DFT-LDA predicts that Na3NbO8 (I-42m) (remark: doubtful) has a directionally averaged hole effective mass (harmonic mean) of 5.468 m₀.

r²SCAN predicts that InGaAsCl (R3m) has a directionally averaged hole effective mass (harmonic mean) of 0.294 m₀.

r²SCAN predicts that Ga2AlPAs2 (P3m1) (biaxial ε∥ = -1.5%, (11-20) plane) has a directionally averaged hole effective mass (harmonic mean) of 0.195 m₀, an E_strain of 5.403 meV per atom and an average in-plane stress (σxx + σyy)/2 (tensile > 0) of -2.664 GPa.

SCAN gives GeSi3O8 (Pmmm) (-1.5% uniaxial strain along [001]) a directionally averaged hole effective mass (harmonic mean) of 1.248 m₀.